First-principles data

According to r²SCAN, a neutral Mo-on-W antisite (site 3 of 3) in TaW6Mo (space group P4/mmm) (32-atom cell, from the pure elements) has a defect formation enthalpy ΔH_f of -0.03 eV.
At the SG4 level, the (001) intermetallic CuSn₂ surface (space group Pnma) (5.9 Å film) shows a workfunction of 4.20 eV.
According to MACE-MPA-0 (machine-learned potential), intermetallic Pd₆InSn (space group P-6m2) has a mean atomic volume of 16.6 Å³ per atom.
According to HSE06, Pb_Sn in intermetallic Zr₄NiSn (space group P4/mcc) (1 in 4) has an electronic density of states near the Fermi level (within about 0.4 eV) of 0.799 states/eV per atom.
According to HSE06, Va_Sn⁰ (next to 3 Se) in Sn₃Ge₅Se₅Te₃ (space group Pm) (32-atom cell) has a computed widest band gap in the vicinity of the Fermi level of 0.936 eV and a computed energy gap between occupied and unoccupied states of 0.000 eV.
At the r2SCAN+SOC level, B₅P₂AsSb₂ (space group Imm2) shows a computed E_g^dir of 0.550 eV.
According to r²SCAN, Sc_Ca in calcium gold tin germanide (Ca₃AuSn₃Ge₂) (space group P31m) (1 in 9) has a substitution energy of 0.45 eV.
According to HSE06, the (11-20) face of barium zirconium oxide (BaZrO₃) (space group R-3c) (8.9 Å film) has a CBM depth below vacuum of 1.78 eV.
According to PBEsol, the (101) ordered Hf₂Ge₀.₅Si₀.₅ surface (space group P4/mcc) (6.1 Å film) has a surface energy σ of 2.29 J/m².
At the rev-vdW-DF2 level, intermetallic Mn₃Fe₂Co₃ (space group Pmm2) (remark: doubtful: it includes the strain energy of another functional's geometry) shows a mixing energy relative to Mn₃Fe₅ and Mn₃Co₅ in the Pmm2 structure of 1.755 meV per atom.
At the BEEF-vdW level, Va_Se⁰ (next to 1 Ga and 3 Zn) in copper zinc gallium selenide (CuZn₂GaSe₄) (space group R3m) (32-atom cell) shows an electronic density of states near the Fermi level (within about 0.4 eV) of 0.202 states/eV per atom.
According to LDA, Va_Cu⁰ (site 1 of 2) in copper aluminum telluride (Cu₃AlTe₄) (space group I-42m) (32-atom cell) has an electronic density of states near the Fermi level (within about 0.4 eV) of 0.604 states/eV per atom.
At the r²SCAN level, Ge₄C (space group C2/m) shows a bulk modulus K of 96 GPa.
At the r²SCAN level, the (110) intermetallic Nb₅Mn₄Ru surface (space group P4/mmm) (6.5 Å film) shows an electronic density of states near the Fermi level (within about 0.2 eV) of 0.755 states/eV per atom, a spin polarisation near the Fermi level of -17.31 % and a largest local magnetic moment (spin contribution) of 3.129 Bohr magnetons.
According to r²SCAN, platinum gallium silicide (PtGaSi) (space group P4/nmm) has a formation energy from the elements of -0.57 eV atom⁻¹.
At the HSE06 level, a slab model of the (001) surface of intermetallic Ir₂In₅ (about 11 Å thick, with La for the outermost In) shows a workfunction of 4.04 eV.
According to GAM, Tiᵢ⁰ in titanium bromide (TiBr₂) (space group C2/m) (36-atom cell) has a M_tot per cell of 2.078 Bohr magnetons and a largest local magnetic moment (spin contribution) of 1.698 Bohr magnetons.
At the PBEsol level, scandium indium aluminum nitride (Sc₂InAlN₄) (space group P4/mmm) (remark: without LO-TO splitting) shows an ω_max(Γ) of 740 cm-1.
At the HSE06 level, Zn₄SSeTe₂ (space group R3m) shows a computed widest band gap in the vicinity of the Fermi level of 1.341 eV and a computed energy gap between occupied and unoccupied states of 1.341 eV.
According to HSE12, neutral antisite vanadium on the Pt sublattice in vanadium tin platinum selenide (VSn₂Pt₂Se₁₀) (space group P-3m1) (45-atom cell) has a M_tot per cell of 6.474 Bohr magnetons and a largest local magnetic moment (spin contribution) of 1.983 Bohr magnetons.
At the PBEsol level, manganese iron boride (Mn₂FeB₂) (space group P4/mbm) shows a transverse acoustic velocity v_T in polycrystalline form of 4.837 km s⁻¹ and an elastic Debye temperature θ_D of 784.1 K.
According to PBEsol, Au_Pt in intermetallic PtAg₂Cu₃ (space group Cm) (1 in 9) has an electronic density of states near the Fermi level (within about 0.4 eV) of 0.329 states/eV per atom.
At the r²SCAN level, Ga_Al⁰ in hafnium gallium aluminum nitride (Hf₄GaAlN₂) (space group P-6m2) (32-atom cell) shows a mean radial shift ⟨Δr⟩ of the defect's first neighbours (negative if inward) of -0.006 Å and a largest displacement of a host atom of 0.016 Å.
At the HISS level, ordered Cs₀.₅Li₀.₅I (space group P4/nmm) shows a computed E_g^dir of 5.236 eV.